With r²SCAN, we obtain for trigonal KSc₈Se₆S₆ (space group P3̄m1) a net magnetization of 0.00 Bohr magnetons per atom.
With r2SCAN+rVV10, we obtain for Na3Li(C2O4)2 (space group P-1) a net magnetization of 0.00 Bohr magnetons per atom.
Calculations on triclinic Li₇Cu(SO₄)₄·4H₂O (space group P1) with r²SCAN yield a net magnetization of 0.00 Bohr magnetons per atom.
With GGA-PBEsol, we obtain for tetragonal Ba₂Nb₄O₇ (space group I4/mmm) a net magnetization of 0.00 Bohr magnetons per atom.